Computed values

- Ta4Fe3 in P6/mmm: r2SCAN logarithmic volume derivative of the magnetic moment 2.28, bulk modulus B 198 GPa
- V4WS8 in P63/mmc: r2SCAN logarithmic volume derivative of the magnetic moment 6.58, bulk modulus B 84.6 GPa
- GdMgAg in P-62m: r2SCAN logarithmic volume derivative of the magnetic moment 0.05, bulk modulus B 58.6 GPa
- MnCoAs in Pnma: r2SCAN logarithmic volume derivative of the magnetic moment 2.25, bulk modulus B 86.1 GPa
- LaYSb in P4/nmm: r²SCAN+rVV10 logarithmic volume derivative of the magnetic moment -0.09, bulk modulus B 60.3 GPa
- Ba2Ni2Si in R-3m: r²SCAN+rVV10 logarithmic volume derivative of the magnetic moment -1.37, bulk modulus B 26.7 GPa
- Hf2CoNiIr2Al2 in P-4m2: r2SCAN logarithmic volume derivative of the magnetic moment 1.05, bulk modulus B 199 GPa
- Sc3GeN in P4/mbm: r2SCAN logarithmic volume derivative of the magnetic moment 2.52, bulk modulus B 120 GPa